Simulation summary

* Al3InAs3Sb in Cm: DFT (r2SCAN) electron effective mass 0.11 electron masses
* scandium zirconium manganese arsenide Sc3Zr3MnAs2 in P31m: DFT (r2SCAN) lattice constant a 7.432 Å, lattice constant c 3.733 Å
* Ga2In5P5As2 in Imm2, neutral vacant In site (Va_In) (site 4 of 5), 28-atom cell, from the pure elements: LAK (remark: doubtful: it includes the strain energy of another functional's geometry) formation energy 4.92 eV
* Ag4Cu3 in R-3m, neutral Ag vacancy (next to 12 Ag), 28-atom cell, Cu-rich: PET-OMAD-S (machine-learned potential) formation energy 0.90 eV
* Rh4Ni5 in I4/mmm: hybrid DFT (HSE06) (remark: doubtful: the run may have ended in a false, metastable or unconverged electronic or spin state) magnetic moment 1.00 μB per atom
* ReW2S5Se in Cm, 2D slab, 2 layers: LDA (VWN) density of states within about 0.2 eV of the Fermi level 0.442 states/eV per atom
* Ba2RhPdGa intermetallic in P4/nmm, (101) facet, 8.5 Å film: r2SCAN+SOC density of states within about 0.2 eV of the Fermi level 0.544 states/eV per atom
* Hf3Zr3NiBi2 intermetallic in P31m, neutral vacant Hf site (Va_Hf), 27-atom cell: v2-sregTM density of states within about 0.4 eV of the Fermi level 0.808 states/eV per atom
* Nb6CN2 in P-31m, (10-10) facet, 4.6 Å film: rev-vdW-DF2 work function 3.78 eV
* PdNiSn intermetallic in P2_1/m, (010) facet, 9.4 Å film: hybrid DFT (HSE06) work function 4.53 eV
* SnCa6SiNF in F-43m: DFT (PBEsol) volume 22.0 Å³ per atom
* AuSn2 in C2/c: DFT (PBEsol) formation energy -0.14 eV per atom; vs expt.: AuSn2 (ε, Pbca): formation enthalpy = -42.43 kJ/mol (273 K)
* K2NaRhF6 in Fm-3m, (110) surface, 5.9 Å film: hybrid DFT (HSE06) mean distance to the nearest neighbour 2.126 Å, distance between the film's outermost nuclei 5.230 Å, shortest distance between two atoms 1.938 Å
* hafnium zirconium titanium nitride HfZr3TiN5 in I4mm, N-site O (O_N) (next to 4 Hf and 2 Zr), 1 in 25: r2SCAN+D3(BJ) substitution energy -1.09 eV
* Sr2Bi2O2Te3 in C2/m: MACE-MPA-0 (machine-learned potential) volume 29.3 Å³ per atom
* lanthanum nickel zinc silicide La2Ni3ZnSi4 in P-4m2, neutral antisite Si on the Ni sublattice (Si_Ni) (4-fold site), 30-atom cell: hybrid DFT (HSE06) density of states within about 0.4 eV of the Fermi level 0.267 states/eV per atom